MgO, complex formed by N substituting for O and Ga substituting for Mg, charge -1, spin 1/2, about C4v symmetry, nucleus: Mg with 1 N at 2.08 Å and 5 O at 2.12 to 2.13 Å, 3.98 Å from the atom with the most spin by r2SCAN on HSE06 geometries (remark: this charge is never the stable one) → C<sub>Q</sub>(²⁵Mg) -5.71 MHz, integrated spin magnetization in the atom's Voronoi volume 0.011 electrons